Computed values

According to r2SCAN+rVV10, the Sr-Zn compound SrZn11 (I4_1/amd) has a rigidity modulus of 62 GPa and a Young's modulus of 150 GPa.

According to DFT (r2SCAN), the Ni-Ga-Al compound NiGaAl (F-43m) has a rigidity modulus of 50 GPa and a Young's modulus of 133 GPa.

At the DFT (r2SCAN) level, Ca4MnSi3 (I4/mcm) shows a rigidity modulus of 35 GPa and a Young's modulus of 84 GPa.

At the DFT (r2SCAN) level, the Mg-Cu-Ga compound MgCu6Ga6 (Immm) shows a rigidity modulus of 44 GPa and a Young's modulus of 116 GPa.

According to DFT (r2SCAN), Tl2Ru2O7 (Fd-3m) has a rigidity modulus of 81 GPa and a Young's modulus of 210 GPa.

At the r2SCAN+U+rVV10 level, spinel dilithium molybdate shows a rigidity modulus of 43 GPa and a Young's modulus of 108 GPa.

At the DFT (r2SCAN) level, yttrium iron arsenide (YFe5As) (P4/nmm) shows a rigidity modulus of 36 GPa and a Young's modulus of 97 GPa.

According to DFT (r2SCAN), Ti5B6 (Cmmm) has a rigidity modulus of 218 GPa and a Young's modulus of 495 GPa.